Computed values

CsGeO6Cl (P312), -1.6% uniaxial strain along [11-20]
functional: r2SCAN+D3(BJ)
remark: doubtful
m<sub>h</sub>* (harmonic average over directions): 5.209 m0

triclinic InNaSb (P1)
functional: HLE16
m<sub>h</sub>* (harmonic average over directions): 0.439 m0

rhombohedral Au<sub>3</sub>C<sub>6</sub>LiNa<sub>2</sub> (R32)
functional: LAK
m<sub>h</sub>* (harmonic average over directions): 0.879 m0
median energy of optical transitions: 5.203 eV

Sc2Ge2O7 (C2/m), at 9 GPa
functional: DFT-LDA
remark: doubtful
m<sub>h</sub>* (harmonic average over directions): 1.549 m0

SiC2N4 (Pn-3m)
functional: DFT (PBEsol)
remark: doubtful
m<sub>h</sub>* (harmonic average over directions): 0.866 m0

monoclinic Al<sub>3</sub>AsS<sub>3</sub> (Cm)
functional: MS2
m<sub>h</sub>* (harmonic average over directions): 0.694 m0

C6H8Al2O4 (P-1), +1% uniaxial strain along [001]
functional: rVV10
remark: doubtful
m<sub>h</sub>* (harmonic average over directions): 1.248 m0

trigonal Se<sub>3</sub>Y<sub>2</sub> (P-3m1)
functional: DFT-LDA
m<sub>h</sub>* (harmonic average over directions): 0.247 m0
median energy of optical transitions: 4.264 eV

rhombohedral GaMg<sub>2</sub>O<sub>6</sub>V (R3)
functional: r2SCAN meta-GGA
m<sub>h</sub>* (harmonic average over directions): 1.253 m0

orthorhombic C<sub>2</sub>H<sub>6</sub>Cl<sub>5</sub>TaTe (Cmc2<sub>1</sub>), at 2 GPa
functional: DFT-LDA
m<sub>h</sub>* (harmonic average over directions): 1.332 m0

SnFBr (C2/m)
functional: TASK
m<sub>h</sub>* (harmonic average over directions): 0.766 m0

monoclinic AsS<sub>2</sub> (C2/m), +1% uniaxial strain along [010]
functional: rev-vdW-DF2
remark: doubtful: the cell may not be fully relaxed
m<sub>h</sub>* (harmonic average over directions): 0.425 m0
ΔE vs. the undeformed cell: 0.612 meV atom⁻¹

monoclinic C<sub>31</sub>H<sub>19</sub>N<sub>3</sub> (Cc)
functional: rVV10
m<sub>h</sub>* (harmonic average over directions): 3.828 m0

tetragonal GeHfO<sub>4</sub> (I-4m2)
functional: DFT-LDA
m<sub>h</sub>* (harmonic average over directions): 3.462 m0

monoclinic ordered RhI<sub>2.5</sub>Br<sub>0.5</sub> (Cm)
functional: rVV10
m<sub>h</sub>* (harmonic average over directions): 1.638 m0

Sc2SSe2 (Immm)
functional: DFT (PBEsol)
m<sub>h</sub>* (harmonic average over directions): 0.292 m0